Task: estimate the DFT (r2SCAN) result for a dilute As solute in NiGe2 (Fm-3m).
Answer: heat of solution of As on Ge's site 0.16 eV, heat of solution of As on Ge's site at saturation 0.31 eV and change of volume by one atom of As on Ge's site 2.0 Å³